formula  symmetry  functional  mean distance from Pd to its 4 nearest neighbours [Å]
BaCuPd2O4  #40  r2SCAN  2.106